DFT results

[GGA-PBEsol] Ca2BrF3 (space group No. 224) (remark: doubtful: the cell and its end members may not have kept one structure): energy relative to the composition-weighted average of CaF2 and CaBr2 in their Fm-3m forms = 364.4 meV/atom
[PBEsol+D3(BJ)] CeSnO4 (space group P4/mmm): average volume per atom = 12.0 Å³ per atom
[optB86b-vdW] BaMn2Sn2 (space group I4/mmm), +2.25% shear strain between [100] and [001]: net magnetization = 0.00 μB/atom
[r²SCAN+D3(BJ)] TiMo3S6Te2 (space group No. 156), +1.5% biaxial strain in the (0001) plane: DOS within ~0.4 eV of EF = 0.196 states/eV per atom, strain energy = 6.312 meV/atom, mean in-plane stress σ∥ (positive = tensile) = 3.268 GPa
[HSE] MgCdSeS (space group No. 109): calculated bandgap energy = 1.43 eV
[DD-RSH-CAM] TiZrSnS6 (space group Cm), -1.6% biaxial strain in the (001) plane: calculated bandgap energy = 1.33 eV
[GGA-PBEsol] Ga7As3Sb4 (space group No. 160): min. optical phonon freq. at Γ (imag. as negative) = 27.99 cm^-1, directionally averaged lattice thermal conductivity κL at 300 K = 15.23 W/m-K, lattice thermal conductivity perpendicular to the c axis at 300 K = 16.98 W/m-K, lattice thermal conductivity in the c direction at 300 K = 11.74 W/m-K, lattice thermal conductivity (κxx + κyy + κzz)/3 at 300 K with one isotope per element = 15.49 W/m-K
[GGA-PBEsol] BeIn2SnAs2P2 (space group No. 5), at 1 GPa: min. optical phonon freq. at Γ (imag. as negative) = 66.45 cm^-1
[HSE] CaCu2SiSe4 (space group No. 121): ΔHf = -0.84 eV/atom
[r²SCAN] ordered Sn0.125Si0.875 (space group No. 121), at 2 GPa (remark: without LO-TO splitting): maximum zone-center phonon frequency (no LO-TO splitting) = 519 cm^-1
[TM] Zr2TaNbO8F2 (space group No. 3): energy relative to the composition-weighted average of ZrNbO4F and ZrTaO4F in their P2221 forms = 0.309 meV/atom
[GGA-PBEsol] BeAl2Te3Se (space group P1), -1.5% uniaxial strain along [100]: strain energy = 0.763 meV/atom, stress along the uniaxial loading direction (positive for tension) = -0.602 GPa
[DD-RSH-CAM] RbKAuAs (space group Ama2): calculated bandgap energy = 2.06 eV
[HSE] Ag2CuSn (space group No. 47) (remark: doubtful: it relaxed to a cell whose proportions differ from the given one's by over 8%): average volume per atom = 17.8 Å³ per atom
[PET-OMat-S (machine-learned potential)] PtAl4 (space group No. 166): ΔHf = -0.31 eV/atom
[SevenNet-l3i5 (machine-learned potential)] Sc3HfGa2C2 (space group No. 156): min. optical phonon freq. at Γ (imag. as negative) = 62.34 cm^-1